Simulation summary

With r²SCAN, we obtain for a crystalline IrMo/a-Al₂O₃ stack, with 7 O/nm² at the interface (remark: a learned potential made the glass) a vacuum work function of the separated metal slab of 5.867 eV and an unrelaxed work of separation of 1.887 J/m².